DFT results

RhWO4 in Cmmm by r2SCAN+U => E_form -1.68 eV per atom
monoclinic Rb4Re2O9 in C2 by r²SCAN => E_form -1.99 eV per atom
orthorhombic Os3O8 in Cmmm by r2SCAN+rVV10 => E_form -1.03 eV per atom
triclinic Pb7Bi4Te11Se2 in P-1 by r²SCAN => E_form -0.40 eV per atom